Simulation summary

compound, space group, method, density of states N(E) averaged over approximately EF ± 0.4 eV [states/eV per atom]
Fe2TaTi5, #115, r2SCAN+rVV10, 1.318